amorphous HfO2 with 6.7 OH per nm², reaction O-[C2H6ClSi]* + Hf(NMe2)4 → O-Hf(NMe2)3* + [C2H6ClSi]NMe2 (Hf(NMe2)4 = tetrakis(dimethylamido)hafnium) at a full inhibitor layer of dichlorodimethylsilane (bound by SiMe2Cl2 + H* → SiC2H6Cl* + HCl; 3.3 per nm²), 1.19 nm² cell, gas at 10 Pa | transition-state theory on ωB97M-V//r2SCAN+rVV10 (remark: not checked against measurements; a higher saddle may lie on the way; an unconfirmed saddle; one patch of a glass that a learned potential made; with estimated vibrations) | k_B T² d ln k/dT for the reaction from the adsorbed state at 250 °C: 1.72 eV | decadic logarithm of the rate coefficient in s⁻¹ for reaction out of the adsorbed state at 250 °C: -5.9 | base-10 logarithm of the reverse rate coefficient in s⁻¹ at 250 °C: 8.8 | log10 of the reaction probability at 250 °C: -17.1
(101) face of α-cristobalite (SiO2) bearing 4.9 OCH3 groups per square nanometer, reaction OMe* + HfCl4 → Cl* + HfCl3(OMe), 1.63 nm² cell, gas at 10 Pa | transition-state theory on r2SCAN+rVV10 (remark: this method missed its lab check on sticking probabilities) | k_B T² d ln k/dT for the reaction from the adsorbed state at 250 °C: 1.38 eV | log10 of the pre-exponential factor for the reaction from the adsorbed state in s⁻¹ at 250 °C: 11.3 | decadic logarithm of the rate coefficient in s⁻¹ for reaction out of the adsorbed state at 250 °C: -2.0 | base-10 logarithm of the reverse rate coefficient in s⁻¹ at 250 °C: 8.9 | log10 of the reaction probability at 250 °C: -9.8